Computed values

- tetragonal Cs₃Ca₂Br₇ in I4/mmm, tetragonal: r²SCAN+rVV10 density 3.74 g/cm³, energy above competing phases 3 meV/atom, cohesive energy 3.65 eV/atom
- tetragonal Sc₂ZrNbN₄ in P4/mmm, tetragonal: r2SCAN density 6.07 g/cm³, energy above competing phases 94 meV/atom, cohesive energy 6.81 eV/atom, states at Fermi level 0.30 per eV per atom